{"formula": "tetragonal BeN₄Si₂Zn", "sg": "I-4", "xc": "DFT (r2SCAN)", "computed band gap volume deformation potential [eV]": -0.48, "dE_g/dP [meV per GPa]": 2.2, "computed hydrostatic deformation potential of the lowest direct gap (dE_g^dir/dlnV) [eV]": -0.49}